Calculated properties

Mg2TaN3 (Cmc21), (100) surface, 15.2 Å film
functional: SevenNet-l3i5 (machine-learned potential)
surface energy per unit area: 1.13 J/m²

tetragonal scheelite bismuth orthovanadate(101) surface, 9.3-Å-thick slab
functional: HISS
remark: doubtful: it includes the strain energy of another functional's geometry
surface energy per unit area: 0.23 J/m²

LaCo2AsN(100) surface (Cmcm, No. 63), 3.7-Å-thick slab
functional: r2SCAN+rVV10
surface energy per unit area: 1.60 J/m²

Cs3Rb2CuSb2(11-20) surface (R-3m, No. 166), 12.5-Å-thick slab
functional: SevenNet-l3i5 (machine-learned potential)
surface energy per unit area: 0.06 J/m²